r²SCAN molecular dynamics run on hydroxylated monoclinic HfO2(001), with 7.6 bridging OH per nm², recoil ejection of OH from the surface, single trajectory, recoil energy 7.952 eV, whole OH group kicked along the outward surface normal, 2 O–Hf bonds to the surface, group's O atom 0.51 Å below the topmost atom, 1.06 nm² cell, 0 K finished: restoring force on OH at 56.94 fs = 0.48 eV/Å
r²SCAN run on GaN (P63mc), O on N's site at the threading mixed (a+c) dislocation, Burgers vector 1/3⟨11-23⟩, line along [0001], glide plane (1-100), lowest core structure found, one defect per 10.4 Å of line finished: shortest interatomic distance from O in the bulk crystal (charge state +1) = 2.03 Å, Löwdin partial charge of O in the bulk for the +1 charge state = -0.66 e
PBEsol on HSE06 geometries run on periclase (magnesia), oxygen divacancy, charge +1, spin 1/2, about D2h symmetry, nucleus: O with 6 Mg at 2.09 to 2.13 Å, 2.09 Å from the atom with the most spin, mean of 8 alike finished: a_iso(¹⁷O) = -7.37 MHz, axial component of the ¹⁷O hyperfine tensor, (A∥ − A_iso)/2 = -2.14 MHz, ¹⁷O NQCC = -0.46 MHz, net spin within the atom's Voronoi cell = 0.014 electrons
B2GP-PLYP-D3(BJ)//ωB97X-D3(BJ) run on gaseous ZnH(hmds), name: (bis(trimethylsilyl)amido)hydridozinc (remark: not checked against measurements; the ion is at best metastable) finished: adiabatic electron affinity (EA_a) = -0.10 eV, first VDE of the corresponding monoanion = 1.06 eV